Task: estimate the r²SCAN on r²SCAN+rVV10 geometries result for a surface O atom (bonded to H and Si, and to Si of the adsorbate; donating an H bond to O; level with the adsorbate-free surface's top heavy atom) beside intact adsorbed SiCl2 on α-cristobalite SiO2(101) with 4.9 single silanols per nm² (coverage 0.61 per nm²) (remark: at best metastable, as a reacted form is lower).
Answer: Bader charge of O (ground state) -1.55 e and Bader charge of O (with the core hole, counting its charge) -0.96 e

Q: What does r²SCAN on HSE06 geometries give for interstitial Ta in β-Si3N4 (space group P63/m) (charge +3, spin 1, about S6 symmetry, nucleus: N with 3 Si at 1.69 to 1.74 Å, 4.47 Å from the atom with the most spin, mean of 6 alike) (remark: in a test radical the isotropic part was over 25% off the all-electron value)?
A: The isotropic ¹⁴N hyperfine coupling a is 0.63 MHz and the axial ¹⁴N hyperfine coupling b (A∥ = a + 2b) is 0.16 MHz.

Task: estimate the r²SCAN-D4//ωB97X-D3(BJ) result for the gas-phase dissociation GeH2(py) → GeH2 + pyridine (py: pyridine) (remark: not checked against measurements).
Answer: bond dissociation energy at 0 K 1.18 eV

Task: estimate the rev-vdW-DF2 result for RuCp adsorbed on Ru(0001) precovered with 3.9 N per nm² (1.02 nm² cell) (remark: the search may have missed a lower arrangement of the layer).
Answer: shortest bond from adsorbate Ru to surface Ru 2.58 Å, longest Ru-C bond length within the adsorbate 2.26 Å and longest C-C bond length within the adsorbate 1.44 Å

Task: estimate the r²SCAN+rVV10 result for a Pca2_1 HfO2 (101) slab in vacuum (8 cation layers) (polar axis c, with 1 × (F⁻ added on the positive face and H⁺ added on the negative face) per 36 Å² cell) (remark: not checked against measurements).
Answer: mean cation Bader charge in cation layer 1 (counted from the polarization's positive face) 2.61 e, mean cation Bader charge in cation layer 2 (counted from the polarization's positive face) 2.66 e, mean cation Bader charge in cation layer 3 (counted from the polarization's positive face) 2.67 e, mean cation Bader charge in cation layer 4 (counted from the polarization's positive face) 2.66 e, mean cation Bader charge in cation layer 5 (counted from the polarization's positive face) 2.66 e and mean cation Bader charge in cation layer 6 (counted from the polarization's positive face) 2.66 e

Task: estimate the r²SCAN+rVV10 result for calcium-doped TiO2 anatase with interstitial hydrogen (1 Ca in place of Ti and 2 H_int in 16 formula units) (lowest arrangement found, stress-free, space group C2) (remark: not checked against measurements).
Answer: share of O in the valence band edge 0.97 and share of Ti in the conduction band edge 0.96

Q: What does PBE0-D3(BJ) give for the gas-phase reaction Al(CH3CH(CH3)O)(N(CH3)2)2 → AlH(CH3CH(CH3)O)(N(CH3)2) + CH3NCH2 (remark: not checked against measurements)?
A: The reaction enthalpy at 298 K is 173.1 kJ/mol and the reaction entropy at 298 K and 1 bar is 174 J/(mol K).

Q: What does r²SCAN+rVV10//rev-vdW-DF2 give for the Zn(C2H5) adsorbate on Cu(111) (remark: the same calculation in rev-vdW-DF2 missed its lab check)?
A: The formation energy (against Zn(s), CH4(g) and H2(g)) is 1.17 eV.

Task: estimate the r2SCAN result for an O atom (bonded to 1 In, 1 Ga and 2 Zn; 3.82 Å from the defect) at interstitial H (charge -1; as H on metal; nearest metals In at 1.9 Å, Ga at 2.0 Å, Zn at 2.6 Å, Ga at 3.1 Å and Zn at 3.4 Å) in InGaZnO4 with an amorphous structure (remark: such values missed their lab check; a learned potential made the glass; usually not the lowest form at this charge; the sign means little, as η is near 1).
Answer: quadrupole coupling C_Q of ¹⁷O 2.34 MHz and field-gradient asymmetry η 0.94

Task: estimate the r2SCAN result for a complex of carbon on the silicon site and a hydrogen interstitial defect in 4H-SiC (4H polytype, charge +1, on the Si site with 4 C at 1.88 to 1.89 Å).
Answer: Bader charge of Si (mean over 3 atoms 3.3 Å from the defect's centre) 2.72 e

Q: What does r2SCAN give for Pnma Rh2Si(010) with 12.4 O atoms per nm², deposited at random and annealed (mean of 2 samples, 80 Å² surface cell) (remark: not checked against measurements; a wider cell would probably scatter more; some of the deposited atoms didn't stay)?
A: The fraction of reflected electrons that keep their in-plane wavevector is 0.61 and the fraction of electrons reflected into another band is 0.58.

Task: estimate the harmonic transition-state theory on RPBE//rev-vdW-DF2 result for MoOBr2* → MoBr2* + O* on Mo(321) (remark: a pose with a barely broken bond is lower; further bonds break past the saddle).
Answer: log10 of the forward rate constant in s⁻¹ (200 °C) 11.7, log10 of the forward rate constant in s⁻¹ (300 °C) 11.9 and log10 of the forward rate constant in s⁻¹ (400 °C) 12.1

Task: estimate the a collision-limit estimate on ωB97M-V//PBE0-D3(BJ) result for the gas-phase reaction Si(CH2Ph)Cl3 → SiCl3 + CH2Ph (remark: not checked against measurements).
Answer: log10 of an upper bound on the high-pressure rate constant in s⁻¹ (200 °C) -18.3, log10 of an upper bound on the high-pressure rate constant in s⁻¹ (300 °C) -11.6 and log10 of an upper bound on the high-pressure rate constant in s⁻¹ (400 °C) -6.8

Task: estimate the r²SCAN+rVV10 result for a freestanding (110)-oriented film of rocksalt MgO (Fm-3m, 10 cation layers thick) (2×2 cell, with 2 HCl taken up on each face per 50 Å² cell) (remark: not checked against measurements).
Answer: change from the bulk in the spacing between cation layers 1 and 2 (counted from the surface, mean of both faces) -2.8 %, change from the bulk in the spacing between cation layers 2 and 3 (counted from the surface, mean of both faces) 0.8 %, change from the bulk in the spacing between cation layers 3 and 4 (counted from the surface, mean of both faces) 0.1 %, change from the bulk in the spacing between cation layers 4 and 5 (counted from the surface, mean of both faces) -0.1 % and change from the bulk in the spacing between cation layers 5 and 6 (counted from the surface, mean of both faces) 0.2 %

Q: What does PBE0-D3(BJ)//ωB97X-D3(BJ) give for the dissociation of gaseous HfI into Hf and I atoms (remark: not checked against measurements; includes a large, rough spin-orbit shift; an atom's spin-orbit lowering may be too small)?
A: The bond dissociation energy at 0 K is 3.46 eV.

Task: estimate the ωB97M-V//ωB97X-D3(BJ) result for the gas-phase dissociative electron attachment e⁻ + MoCpBr2 → MoBr2⁻ + Cp (remark: not checked against measurements).
Answer: thermochemical threshold energy at 0 K 1.26 eV